DFT results

1. Ag2CdZn3Ga2Se8 (P1): r2SCAN meta-GGA bulk modulus 59 GPa
2. PtIn6Ge2O9 (Fm-3m): r2SCAN meta-GGA density 7.56 g/cm³, energy above competing phases -27 meV/atom, cohesive energy 4.59 eV/atom
3. GdAgTe2 (P-421m), temperature: 300, mass of: Ag, mass: 197.0: Boltzmann equation in r2SCAN+rVV10, with Ag's mass set to 197 mean width of the phonons, as a share of their frequency, at 300 K by the Boltzmann equation in r2SCAN, with one element's mass changed 5.23 %, share of the lattice thermal conductivity that is tunnelling between modes at 300 K by the Boltzmann equation in r2SCAN, with one element's mass changed 15.53 %, share of the heat-carrying phonons' scattering that is by four-phonon collisions at 300 K by the Boltzmann equation in r2SCAN, with one element's mass changed 12.5 %, free path beyond which half of the heat is carried at 300 K by the Boltzmann equation in r2SCAN, with one element's mass changed 19.9 nm
4. ZnIn2GeP4 (I-42m): HSE06 with spin-orbit coupling where it matters, at 300 K density-of-states mass of the electrons in HSE06 0.37 mₑ
5. tetragonal TiSn2O6 (#136): r2SCAN+rVV10 net moment 0.00 μB/atom
6. tetragonal La2ZnO4 (#138): r2SCAN meta-GGA shear modulus 52 GPa, Young's modulus 138 GPa
7. orthorhombic PrPd2Sn4 (#62): r2SCAN+rVV10 bulk modulus 83 GPa
8. monoclinic NaNbO(P2O7) (#14): HSE06 hybrid DFT calculated least direct gap 5.11 eV
9. orthorhombic In4BiP3 (#38), temperature: 300, mass of: Bi, mass: 74.9: Boltzmann equation in r2SCAN+rVV10, with Bi's mass set to 74.9 (remark: without scattering by electrons; metallic, and in good metals electrons carry most of the heat; the lattice part leaves out scattering by electrons, so may be too high) mean lattice thermal conductivity at 300 K by the Boltzmann equation in r2SCAN, with one element's mass changed 9.54 W/(m K), lattice thermal conductivity in its best direction at 300 K by the Boltzmann equation in r2SCAN, with one element's mass changed 11.54 W/(m K), lattice thermal conductivity in its worst direction at 300 K by the Boltzmann equation in r2SCAN, with one element's mass changed 8.40 W/(m K), ratio of the best direction's lattice thermal conductivity to the worst's at 300 K by the Boltzmann equation in r2SCAN, with one element's mass changed 1.37, mean lattice thermal conductivity with one isotope of each element at 300 K by the Boltzmann equation in r2SCAN, with one element's mass changed 9.56 W/(m K), lattice thermal conductivity along a at 300 K by the Boltzmann equation in r2SCAN, with one element's mass changed 11.54 W/(m K)
10. (20-21) Fe2P-type Pt2Ge surface (#189): r2SCAN meta-GGA surface energy 1.24 J/m2
11. TlReO4 (I41/a): r2SCAN meta-GGA net moment 0.00 μB/atom
12. Rb6MgCl8 (Fm-3m): r2SCAN meta-GGA shear modulus 9 GPa, Young's modulus 23 GPa
13. cubic TiTc2Sb (#225): r2SCAN+rVV10 energy of formation -0.43 eV/atom
14. tetragonal HoAgS2 (#96): r2SCANh electronic permittivity 6.17, lowest optical vibration at Γ 18 cm⁻¹, highest vibration at Γ, with the longitudinal shift 338 cm⁻¹
15. Sr2Sc2O5 (Pbam), temperature: 300: HSE06 hybrid DFT lattice thermal conductivity along c at 300 K by the Boltzmann equation in HSE06 2.65 W/(m K)
16. tetragonal Ba2NbS4 (#139): r2SCAN meta-GGA density 4.47 g/cm³, energy above competing phases 25 meV/atom, cohesive energy 5.11 eV/atom, states at Fermi level 0.29 per eV per atom